Calculated properties

Ar diffusion in bulk Rh by r²SCAN (remark: this method missed its lab check) -> Qd, including any defect formation 2.72 eV
lateral In diffusion within the coincidence-lattice interface of Rh(111) on Ti-terminated TiN(111), 16:13 coincidence cell, rotation angle 13.9°, TiN strained by -0.4% and -0.4% by RPBE (remark: the same calculation in r2SCAN missed its lab check; an idealized interface; metastable, as the host can rebuild around the defect) -> sum of migration energy along [-101] and any defect formation energy 2.92 eV, sum of migration energy along [1-21] and any defect formation energy 2.92 eV, activation energy in the easiest direction minus the bulk value -0.25 eV, difference between grain-boundary and bulk activation energies plus segregation energy (lowest-barrier direction) -0.52 eV
In migration in bulk Cu by GGA-PBEsol (remark: the same calculation in r2SCAN missed its lab check) -> Qd, including any defect formation 1.80 eV
F diffusion along the coherent interface of Ir(111) with Ru(0001), 1:1 coincidence cell, rotation angle 0°, Ru strained by 0.5% and 0.5% by r²SCAN (remark: this method missed its lab check; an idealized interface) -> sum of migration energy along [-101] and any defect formation energy 3.04 eV, sum of migration energy along [1-21] and any defect formation energy 3.04 eV, activation energy in the easiest direction minus the bulk value 0.10 eV, difference between grain-boundary and bulk activation energies plus segregation energy (lowest-barrier direction) -0.32 eV
W diffusion along the Σ9 (221)[1-10] symmetric tilt grain boundary in bcc Mo by GGA-PBEsol (remark: the same calculation in r2SCAN missed its lab check) -> sum of migration energy along [1-10] and any defect formation energy 1.67 eV, sum of migration energy along [11-4] and any defect formation energy 2.86 eV, activation energy in the easiest direction minus the bulk value -2.80 eV, difference between grain-boundary and bulk activation energies plus segregation energy (lowest-barrier direction) -2.80 eV
F diffusion along the Σ9 (221)[1-10] STGB in fcc Ir by r²SCAN (remark: this method missed its lab check) -> sum of migration energy along [1-10] and any defect formation energy 1.39 eV, sum of migration energy along [11-4] and any defect formation energy 3.37 eV, activation energy in the easiest direction minus the bulk value -1.55 eV, difference between grain-boundary and bulk activation energies plus segregation energy (lowest-barrier direction) -3.33 eV
grain-boundary diffusion of P along the (11-23)[1-100] symmetric tilt boundary of hcp Ru by GGA-PBEsol (remark: the same calculation in r2SCAN missed its lab check) -> sum of migration energy along [1-100] and any defect formation energy 1.12 eV, sum of migration energy along [11-2-2] and any defect formation energy 2.09 eV, activation energy in the easiest direction minus the bulk value -2.84 eV, difference between grain-boundary and bulk activation energies plus segregation energy (lowest-barrier direction) -4.53 eV
O diffusion in fcc Au (bulk) by RPBE (remark: the same calculation in r2SCAN missed its lab check) -> Qd, including any defect formation 0.56 eV
O migration along the coincidence-lattice interface of Rh(111) with Si-terminated 3C-SiC(111), 4:3 coincidence cell, rotation angle 30°, SiC strained by 0.7% and 0.7% by RPBE (remark: the same calculation in r2SCAN missed its lab check; an idealized interface) -> sum of migration energy along [-101] and any defect formation energy 1.71 eV, sum of migration energy along [1-21] and any defect formation energy 1.71 eV, activation energy in the easiest direction minus the bulk value 0.38 eV, difference between grain-boundary and bulk activation energies plus segregation energy (lowest-barrier direction) -1.48 eV